According to r2SCAN, KHgSb (space group P4/nmm) has a crystal density of 6.14 g/cm^3, a cohesive energy (E_coh) of 1.66 eV/atom and a D(EF) of 0.252 per eV per atom.

At the r2SCAN+rVV10 level, Cu2YO4 (space group I4_1/a, #88) shows a crystal density of 6.18 g/cm^3, an energy relative to the most stable decomposition products of -54 meV/atom and a cohesive energy (E_coh) of 5.39 eV/atom.